First-principles data

At the r²SCAN level, a freestanding [21̄1̄0]-oriented nanowire, 0.45 nm in diameter, of Re (P6₃/mmc) (3 atoms/cell) shows a N_broken/N_bulk for bonds no longer than 3.29 Å in the ideal cut of 56 % and a fraction of undercoordinated atoms in the ideal bulk-cut structure of 100 %. At the rev-vdW-DF2 level, the transition state for diffusion of B into the ferromagnetic Ni(111) surface (2.1 B atoms/nm², between its most stable site up to 2.15 Å deep and that 2.15 to 4.3 Å deep) shows a maximum host-atom displacement Δr_max of 1.56 Å and a host deformation energy of 2.65 eV.